a C vacancy with added 4 H near the interface of SiO2 on the polar faces of 4H-SiC, 3.8 Å into the 4H-SiC from interface 1, the Si face, (0001), of 4H-SiC against SiO2 by HISS (remark: one site in one model; not checked against measurements) → passivation energy (negative if exothermic) relative to molecular H2, for EF at the 4H-SiC mid-gap -0.88 eV
F on N's site with added H near the interface of Si3N4 on the polar faces of GaN, 1.2 Å deep in GaN, interface 1, Ga-face (0001) GaN/Si3N4 by HISS (remark: one site in one model; its depth differs with its charge; not checked against measurements) → reaction energy ΔE of passivation by atom exchange with H2 molecules, for a Fermi level in the middle of the GaN band gap (ΔE < 0 if exothermic) -0.10 eV
Al-deficient site (V_Al) with 2 H added, close to the a-Al2O3/a-InGaZnO4 interface, 1.8 angstroms inside the Al2O3 (amorphous) from interface 1 by HISS (remark: one site in one model; not checked against measurements) → DFT reaction energy of passivation against H2 molecules, EF at mid-gap in amorphous InGaZnO4 (negative values exothermic) -6.00 eV
substitutional In on the Si site with added H near the Si4O5N2/Si(001) interface, distance from interface 1 into the Si: 3.4 Å by r2SCAN meta-GGA (remark: one site in one model; not checked against measurements) → passivation energy relative to H2 molecules (negative if exothermic) with the Fermi level at Si midgap 0.16 eV